| compound | symmetry | method | E_form [eV per atom] | expt. |
|---|---|---|---|---|
| In4La5 | No. 12 | r²SCAN | -0.58 | - |
| Mn3NiPd12 | No. 123 | r²SCAN | -0.26 | - |
| Ca(BH4)2 | P42/m | r²SCAN | -0.40 | - |
| barium titanium oxide | No. 12 | r²SCAN | -3.29 | BaTiO3 (P4mm): formation enthalpy = -394.8 kcal/mol |
| Mg14AlBi | Amm2 | r²SCAN | 0.01 | - |
| Co6PdSc12 | No. 204 | r²SCAN | -0.20 | - |
| BaBr2EuH2 | No. 99 | r²SCAN | -1.59 | - |
| AgAs2Pd5 | No. 71 | r²SCAN | -0.27 | - |
| C7H5ClN4 | P-1 | r²SCAN+rVV10 | 0.11 | - |
| Hf2CrPd9 | P4/mmm | r²SCAN | -0.64 | - |
| Y2Mg3Ag2 | C2/m | r²SCAN | -0.20 | - |
| Al2CrCuS8Ti2 | No. 8 | r²SCAN | -1.26 | - |